The band of the bend of OH bonded to Ti (mixed with the torsion of OH bonded to Ti; the highest in wavenumber of 4 such; 2 modes per cell) on anatase-phase TiO2(001) with 4.7 monodentate OH per nm² (lateral cell size 1.3 nm²) was studied in GGA-PBEsol (remark: such values missed their lab check in r2SCAN+rVV10; the real surface's full reconstruction is left out), where its mean harmonic wavenumber weighted by IR intensity equals 1059 1/cm.

Within HSE, F on O's site next to La on Zr's site in ZrSiO4 (I41/amd) (charge -1, spin 1/2, about Cs symmetry, nucleus: F with 1 Si at 1.65 Å, 1 Zr at 2.38 Å and 1 La at 2.54 Å, part of the defect, 2.38 Å from the atom with the most spin) (remark: this charge is never the stable one) is found to have a spin density integrated over the atom's Voronoi cell of 0.034 electrons and a p contribution to the site's PAW-sphere spin magnetisation of 0.003 electrons.

S segregant at the Σ3 (111)[1-10] STGB in bcc W (one solute per 0.70 nm² of boundary area) was studied in r²SCAN (remark: only its sign was checked against measurements), where its change in Griffith work of interfacial separation per solute atom (Rice-Wang, negative if embrittling), solute at the energetically preferred site on either fracture surface equals -2.17 eV and its change in work of separation per unit area (solute at its most stable site on either fracture surface) equals -0.50 J/m^2.

Within r²SCAN+rVV10, one O atom on free-standing monolayer h-BN with a single B vacancy whose 3 rim atoms are replaced by O (remark: barely checked against measurements) is found to have an energy required to remove the atom from its most stable site to the free-atom state of 1.70 eV, an E(adsorbed) − E(sheet) − ½E(O2), deepest site of 1.10 eV and a ΔE_trap at the deepest site (relative to a pristine-sheet adatom, negative if trapped) of -0.16 eV.

an O vacancy near the interface of amorphous La2O3 on amorphous HfO2 (2.3 Å into the amorphous HfO2 from interface 1, at a site bonded to 3 Hf) was studied in HISS (remark: one site in one model; not converged with the cell's size; a lower structure may be missing; the same calculation in HSE06 missed its lab check), where its (+2/+1) charge transition level above the VBM of amorphous La2O3 equals 3.75 eV.

Within RPBE ΔSCF on r²SCAN+rVV10 geometries, a surface Ni atom (bonded to 6 Al and 4 Ni, and to W of the adsorbate; 0.2 Å below the adsorbate-free surface's top heavy atom) beside intact adsorbed WOCl4 on pristine NiAl(110) (adsorption density 1.08 nm⁻²) (remark: its lab check passed, but had no case like this; partly dissociated, with a bond stretched by over 18%) is found to have a BE(Ni 2p3/2) relative to the Fermi edge with single-line experimental calibration of 853.02 eV and a Ni 2p3/2 core-level shift with respect to the substrate line of 0.15 eV.

A rhodium-for-zinc substitution (Rh(Zn)) in ZnO (charge +2, spin 1/2, about Cs symmetry, nucleus: Zn with 4 O at 1.94 to 2.00 Å, 3.4 Å from the atom with the most spin, mean of 2 alike) was studied in DD-PBE0 on HSE06 geometries (remark: the isotropic part lacks core polarization), where its isotropic hyperfine coupling constant of ⁶⁷Zn equals 3.25 MHz and its ⁶⁷Zn anisotropic hyperfine constant b (A∥ = a + 2b) equals 1.38 MHz.

Within PBEsol on HSE06 geometries, a scandium-for-hafnium substitution next to an oxygen vacancy defect (Sc(Hf)–v(O)) in m-HfO2 (q = 0, S = 1/2, 3-fold coordinated O site with a mean Hf–O distance of 2.08 Å, approximate C1 symmetry) is found to have a total spin population on the Hf atoms of 0.51 electrons, a total spin population on the O atoms of 0.33 electrons and a total spin population on the Sc atoms of 0.16 electrons.

an isolated Mn atom on a WSe2 monolayer under 3% in-plane biaxial tensile strain was studied in GGA-PBEsol (remark: the same calculation in r2SCAN+rVV10 missed its lab check on barriers; a closer site of lower spin may have been missed), where its lowest hopping diffusion barrier equals 0.310 eV.

The band of the O-H stretch of hydrogen-bonded OH bonded to Hf and two La (one mode per cell) at the reacting site before the step O-H* + O-HfCl3* → (O)2HfCl2* + HCl (earlier: HfCl4 binds at O-H and loses Cl as HCl) on La2O3(0001) (hexagonal, hydroxylated, 10.0 OH/nm²) (lateral cell size 1.2 nm²) was studied in GGA-PBEsol (remark: one of several forms of this termination), where its mean internuclear distance r of the bonds taking part in the stretch equals 1.007 Å.

An O atom (bonded to 2 In and 2 Zn; 3.61 Å from the defect) at an O vacancy holding two H (charge +2; as one H on metal and a hydroxyl; the missing O was bonded to 1 In, 1 Ga and 1 Zn; nearest metals Ga at 1.7 Å, In at 2.3 Å, Zn at 2.4 Å, In at 3.3 Å and Zn at 3.4 Å) in amorphous In-Ga-Zn oxide (In:Ga:Zn = 2:1:2) was studied in r²SCAN (remark: not checked against measurements; a learned potential made the glass; without the cell's charged background, about 0.2 eV higher per unit of positive charge; with the core hole its sign may differ), where its initial-state ΔBE(O 1s) vs. the O mean in the defect-free film equals 0.15 eV and its initial-state ΔBE(O 1s) vs. the same atom without the defect equals 0.11 eV.

the decomposition of adsorbed cyclo[CH2CH2CH2CHCH2CH2CHCH] to adsorbed 1,5-cyclooctadiene and adsorbed H on Ir(100) (cod: 1,5-cyclooctadiene) was studied in rev-vdW-DF2 (remark: not checked against measurements), where its ΔE_rxn (species adsorbed separately) equals -0.56 eV.

W on an interstitial site at the Shockley partial with a 90° angle between Burgers vector and dislocation line in Si (Fd-3m) (Burgers vector 1/6⟨112⟩, line along ⟨110⟩, glide plane (111), core structure: glide set, with the single-period reconstruction, one defect per 15.4 Å of line) was studied in dielectric-dependent r²SCAN hybrid on r²SCAN geometries (remark: the same calculation in r2SCAN missed its lab check), where its E_b to the dislocation (q = 0, E_b > 0 attractive) equals 0.81 eV.

Within r²SCAN-D4//ωB97X-D3(BJ), the gas-phase dissociative electron attachment e⁻ + P(NH2)(NHtBu)2 → P(NH2)(NHtBu)⁻ + NHtBu (remark: not checked against measurements) is found to have a thermodynamic threshold (T = 0 K) of 2.56 eV.

Within harmonic transition-state theory on optB88-vdW//rev-vdW-DF2, the elementary step Ni(CH2CHCH2)2(ads) → Ni(CH2CHCH2)(CH2CHCH)(ads) + H(ads) on CH3-precovered (6.7 nm⁻²) δ-Ni2Si(100) with Ni termination, indexed in the b < a < c setting (simulation cell of 1.05 nm² in the surface plane) (remark: the same calculation in rev-vdW-DF2 missed its lab check on clean surfaces' barriers; the surface itself rearranges; the layer rearranges into a higher form than its reference, and a lower one may exist; getting through the layer probably has a higher barrier; may be too fast, as any rise to the separated fragments isn't counted) is found to have a lg(k_fwd/s⁻¹) at 200 °C of 3.8, a lg(k_fwd/s⁻¹) at 300 °C of 5.2, a lg(k_fwd/s⁻¹) at 400 °C of 6.1 and a log10 of the reactive sticking coefficient at 300 °C, neglecting site blocking by the layer of -5.9.

Within r²SCAN+rVV10 + harmonic transition-state theory on rescaled r²SCAN geometries and vibrations, H migration by the interstitial mechanism in MoSi2 (I4/mmm) (no tunneling, in the slowest direction, along [001]) (remark: not checked against measurements) is found to have a base-10 logarithm of the diffusivity D (m²/s) at 100 °C of -15.8, a base-10 logarithm of the diffusivity D (m²/s) at 400 °C of -11.1, a base-10 logarithm of the diffusivity D (m²/s) at 800 °C of -9.0, an effective activation energy of diffusivity, −k_B d(ln D)/d(1/T), at 400 °C of 0.78 eV and a log₁₀[D₀/(m² s⁻¹)] at 400 °C of -5.3.

Within optB88-vdW on rev-vdW-DF2 geometries, an ordered monolayer of the thiol C8H18S (R-SH → RS* + ½ H2, R = octyl) on bare Nb(110) (remark: not checked against measurements; a small difference, which magnifies errors) is found to have a differential reaction energy per molecule from 3.72 to 4.34 molecules/nm² (negative = favorable) of -3.7 eV and a differential reaction energy per molecule from 4.34 to 5.21 molecules/nm² (negative = favorable) of -2.4 eV.

Within r²SCAN+rVV10, the band of the bend of CH bonded to two C and Ru (mixed with the C-C stretch of CH bonded to two C and Ru; the highest in wavenumber of 5 such; 2 modes per cell) at the reacting site before the step O-Ru(C5H5)* + H2O + H2O → O-Ru(OH)* + CpH + H2O (earlier: RuCp2 binds at O-H and loses Cp as CpH) on Q³ α-cristobalite SiO2(101) surface (4.9 SiOH nm⁻²) (lateral cell size 1.6 nm²) (remark: such values missed their lab check in r2SCAN+rVV10) is found to have an ω_harm (lowest mode of the band) of 1407 1/cm and an ω_harm (highest mode of the band) of 1427 1/cm.

A scandium-for-yttrium substitution (Sc(Y)) in cubic Y2O3 (on Y bonded to 6 O at 2.28 Å on average, magnetization 1 μB per cell at charge +1 and 0 μB per cell at charge 0) was studied in HSE (remark: the host itself traps this carrier about as well), where its (+/0) level relative to the valence band maximum equals 0.27 eV and its donor ionization energy (+/0) equals 5.39 eV.

Within rev-vdW-DF2, CH3 adsorbed on Co/Si-terminated CoSi(100) precovered with 1.9 (Cp) per nm² (1.56 nm² cell) (remark: this method missed its lab check on clean surfaces; the clean surface's cell may differ in width) is found to have a coverage-induced change in adsorption energy from the clean surface (positive if weaker) of 0.06 eV.

Within HSE, a germanium-for-aluminum substitution next to a sulfur-for-nitrogen substitution (Ge(Al)–S(N)) in AlN (charge +1, spin 1/2, about Cs symmetry, nucleus: N with 3 Al at 1.88 to 1.92 Å and 1 Ge at 1.90 Å, 1.9 Å from the atom with the most spin, mean of 2 alike) (remark: this charge is never the stable one) is found to have an isotropic ¹⁴N hfcc of 48.1 MHz, a dipolar hyperfine coupling T of ¹⁴N (A∥ = A_iso + 2T) of 6.02 MHz, a ¹⁴N NQCC of 1.70 MHz, an asymmetry of the EFG tensor of 0.20, a spin density integrated over the atom's Voronoi cell of 0.124 electrons and a site-projected net spin of s character (PAW sphere) of 0.016 electrons.

the Ga_Ti defect at a head-to-tail 90° (101) domain wall in tetragonal PbTiO3 (charge state -1, defect at fractional coordinates (0.5, 0.5, 0.5) of the nonpolar parent cell, one defect per 89 Å² of domain wall) was studied in PBEsol on r²SCAN+rVV10 geometries (remark: not checked against measurements; a lower bound), where its energy barrier for moving the defect-free domain wall over the same wall area equals 0.047 eV.

Within rev-vdW-DF2//r²SCAN+rVV10, the reaction Ga(C2H5)2* + F* + Zn(C2H5)2(g) → Ga(C2H5)3* + ZnF(C2H5)(g) at a top Ga atom (originally bonded to 5 F) on amorphous GaF3 (1.39 nm² cell) (remark: not checked against measurements; a state may be metastable; one site of one small amorphous model) is found to have a ligand-uptake reaction energy of 0.19 eV.

Within r²SCAN+rVV10//rev-vdW-DF2, CH2CHC* dissociation to CHCHC* + H* on the (110) face of Al-terminated D0₂₃ (ZrAl3-type) ZrAl3 (remark: not checked against measurements) is found to have a ΔE_rxn (species adsorbed separately) of 0.05 eV.